LAK on r²SCAN geometries run on a-InGaZnO4, O atom (bonded to 2 Ga and 1 Zn; 2.81 Å from the defect) at an O vacancy holding one H (charge +1; as H on metal; the missing O was bonded to 1 In and 3 Ga; nearest metals Ga at 2.0 Å, Ga at 2.3 Å, Ga at 2.4 Å, In at 2.5 Å and Ga at 3.7 Å) (remark: such values missed their lab check; a learned potential made the glass) finished: ¹⁷O quadrupole coupling constant (C_Q) = 5.01 MHz